Simulation summary

We ran r2SCAN on ordered Mg0.2Zn0.8O (Immm) (remark: doubtful) and found that its hole mass (harmonic mean over directions) is 1.040 m_e.

When Cr2Cu2SbS6 (C2/m) is calculated with r2SCAN+rVV10 (remark: doubtful: the gap is so narrow that the bands may be inverted), the hole mass (harmonic mean over directions) is 0.849 m_e.

We ran PBEsol on zincblende beryllium selenide and found that its hole mass (harmonic mean over directions) is 0.351 m_e.

When Ag4AlGa3Se8 (P1) is calculated with r2SCAN, the hole mass (harmonic mean over directions) is 0.340 m_e and the energy of mixing from AgAlSe2 and AgGaSe2 in the Pna21 structure is 0.711 meV/atom.

When a sheet of In2Ga2SSe3 (Pm) (1 layer) is calculated with rev-vdW-DF2 (remark: doubtful), the hole mass (harmonic mean over directions) is 3.258 m_e.

We ran r2SCAN on Ba4ZnHgO6 (Cc) (remark: doubtful) and found that its hole mass (harmonic mean over directions) is 2.984 m_e.

When MgLi2SiSe2S2 (C2) is calculated with TASK, the hole mass (harmonic mean over directions) is 1.472 m_e.

We ran WC on Si3CO8 (C2) (remark: doubtful) and found that its hole mass (harmonic mean over directions) is 4.956 m_e.

When ordered Mg0.2Cd0.8S0.6Te0.4 (I-4m2) is calculated with r2SCAN+D3(BJ)-ATM (remark: doubtful), the hole mass (harmonic mean over directions) is 0.394 m_e.

When YAgSnTe3 (P21/m) is calculated with LDA, the hole mass (harmonic mean over directions) is 0.381 m_e.

We ran LDA on Sc2S2Te (Immm) and found that its hole mass (harmonic mean over directions) is 0.251 m_e.

When barium magnesium disilicate (P-421m) is calculated with PBEsol (remark: doubtful), the hole mass (harmonic mean over directions) is 8.001 m_e.

We ran r2SCAN on Cs3K2NaP3H3 (R3) (remark: doubtful) and found that its hole mass (harmonic mean over directions) is 1.890 m_e.

We ran LDA+U on Cu2CrS4 (P-42m) (remark: doubtful) and found that its hole mass (harmonic mean over directions) is 0.768 m_e.

We ran vdW-DF-cx on InSO3H (P-1) and found that its hole mass (harmonic mean over directions) is 1.927 m_e.

We ran r2SCAN+D3(BJ) on a free-standing 2D crystal of PdSe6I2 (P-1) (3-layer-thick film) (remark: doubtful) and found that its hole mass (harmonic mean over directions) is 1.183 m_e.